Simulation summary

According to the study of doping limits (r²SCAN+rVV10, against HSE06's band edges), In2HgO4 in Fd-3m, No. 227 has a p-type doping limit above the VBM of 1.92 eV and an n-type doping limit below the conduction band minimum of -1.44 eV.